isolated slab with 5 metal-atom layers built from bulk non-polar Pbcn ZrO2 in the (010) orientation, Miller indices referred to a 5.0 × 5.6 × 5.2 Å cell, clean surface by LDA on r2SCAN+rVV10 geometries (remark: not checked against measurements; the Pbcn crystal isn't quite a minimum; it may have no barrier to the lower form; only metastable) => surface formation energy (mean of both faces) 2.64 J/m^2, total energy relative to the bulk m-phase (P21/c) 1055.6 meV per cation, absolute difference in E_vac between the top and bottom surfaces 0.03 eV
substrate-free (-201) film of beta-Ga2O3 (C2/m) made up of 6 cationic layers, Miller indices referred to a 12.2 × 3.0 × 5.8 Å cell, 2×1 surface cell, 2 HCl adsorbed per 45 Å² cell on each surface by PBEsol on r2SCAN+rVV10 geometries (remark: not checked against measurements) => surface formation energy (mean of both faces, relative to the crystal and free HCl at 0 K) -0.28 J/m^2, energy relative to the bulk β (C2/m) phase and free HCl at 0 K -65.3 meV per cation, reaction energy per HCl taken up by the bare film (negative if exothermic) -1.672 eV
a free-standing (010) film of 6 cation layers cut from monoclinic (P21/c) HfO2, at +1.5% biaxial strain, bare by one-shot HSE06 on r2SCAN+rVV10 orbitals and geometries (remark: not checked against measurements) => surface formation energy (mean of both faces, relative to the equally strained crystal) 1.53 J/m^2, E_rel (ref. bulk m-phase, P21/c, at zero strain) 437.2 meV per cation, relative energy of the identically strained bulk counterpart (unstrained monoclinic P21/c bulk taken as zero) 5.3 meV per cation
a free-standing (010) film of 9 cation layers cut from θ (C2/m) Al2O3, indexed on a 11.8 × 2.9 × 5.6 Å cell, bare by PBEsol on r2SCAN+rVV10 geometries (remark: not checked against measurements) => surface formation energy (mean of both faces) 1.92 J/m^2, energy relative to the bulk α (corundum, R-3c) phase 521.6 meV per cation, energy of the crystal that it was cut from relative to the bulk α (corundum, R-3c) phase 94.7 meV per cation, absolute difference in E_vac between the top and bottom surfaces 0.00 eV
isolated slab with 6 metal-atom layers built from bulk non-polar Pbcn Hf0.5Zr0.5O2 in the (001) orientation, Miller indices referred to a 5.0 × 5.7 × 5.2 Å cell, alternating Hf and Zr planes, 1 H2O adsorbed per 28 Å² cell on each surface by r2SCAN on r2SCAN+rVV10 geometries (remark: the same calculation in r2SCAN+rVV10 missed its lab check) => surface formation energy (mean of both faces, relative to the crystal and free H2O at 0 K) 0.70 J/m^2, reaction energy per H2O taken up by the bare film (negative if exothermic) -1.794 eV
freestanding (100)-oriented cubic fluorite CeO2 (Fm-3m) film 6 cation layers thick, H2O adsorbed on both faces, 1 per 29 Å² on each by LDA on r2SCAN+rVV10 geometries (remark: the same calculation in r2SCAN+rVV10 missed its lab check) => surface formation energy (mean of both faces, relative to the crystal and free H2O at 0 K) 0.77 J/m^2, reaction energy per H2O taken up by the bare film (negative if exothermic) -2.101 eV
a free-standing (110) film of 4 cation layers cut from rutile (P42/mnm) GeO2, 2×1 cell, with 2 × (O replaced by 2 F) on each face per 36 Å² cell by r2SCAN+rVV10 (remark: not checked against measurements) => surface formation energy (mean of both faces, relative to the crystal and free HF and H2O at 0 K) 0.15 J/m^2, energy relative to the bulk rutile (P42/mnm) phase and free HF and H2O at 0 K 42.2 meV per cation, E_sub per substitution of 2 F for one O on the pristine slab, using HF and producing H2O (negative when energetically favoured) -1.421 eV, absolute difference in E_vac between the top and bottom surfaces 0.00 eV, IP − IP_bare (each from the bulk valence band edge and averaged over both faces) 1.13 eV
(111)-oriented TiSi2 surface (No. 70), outer planes as cut: Ti/Ti/Si/Si at depths of 0.0/0.9/1.3/2.2 Å, axes: 4.8 × 8.3 × 8.5 Å by r2SCAN+rVV10//rev-vdW-DF2 (remark: not checked against measurements) => surface formation energy (at mid-range chemical potentials) 3.61 J/m^2
a free-standing (010) film of 7 cation layers cut from brookite (Pbca) TiO2, indexed on a 9.2 × 5.4 × 5.1 Å cell, bare by r2SCAN on r2SCAN+rVV10 geometries (remark: not checked against measurements) => surface formation energy (mean of both faces) 1.06 J/m^2, absolute difference in E_vac between the top and bottom surfaces 0.01 eV
Ni2Si (Pnma), (111) surface, outer planes as cut: Si/Si/Ni/Ni at depths of 0.0/0.2/0.8/0.9 Å, axes: 5.0 × 3.7 × 7.0 Å by rev-vdW-DF2 (remark: not checked against measurements) => surface formation energy (at mid-range chemical potentials) 2.29 J/m^2, surface formation energy (Si-poor limit) 2.36 J/m^2, surface formation energy (Si-rich limit) 2.22 J/m^2
NiAl (Pm-3m), (3 -1 1) surface, unreconstructed, vicinal to Al-ended (100), second lowest-energy edge termination in PBEsol at midway chemical potentials, whose least coordinated atom is Al with 6 neighbours, stoichiometric by PBEsol (remark: not checked against measurements) => surface formation energy (chemical potentials midway between the pure elements' limits) 2.24 J/m^2
(201)-oriented HfSi surface (No. 62), outer planes as cut: Si/HfSi/Hf/Hf at depths of 0.0/0.6/1.2/1.4 Å, axes: 6.9 × 3.8 × 5.2 Å by RPBE//rev-vdW-DF2 (remark: not checked against measurements) => surface formation energy 2.05 J/m^2
(110)-oriented RhSi surface (No. 62), outer planes as cut: Rh2/Si/Si/Rh2 at depths of 0.0/0.5/0.9/1.4 Å, axes: 5.6 × 3.1 × 6.4 Å by optB88-vdW//rev-vdW-DF2 (remark: not checked against measurements) => surface formation energy (at mid-range chemical potentials) 2.16 J/m^2
(10-10)-oriented NbSi2 surface (No. 181), outer planes as cut: Nb2/Si/Si2/Nb at depths of 0.0/0.8/1.4/2.1 Å by rev-vdW-DF2 (remark: not checked against measurements) => surface formation energy (at mid-range chemical potentials) 3.25 J/m^2, surface formation energy (Si-poor limit) 3.07 J/m^2, surface formation energy (Si-rich limit) 3.43 J/m^2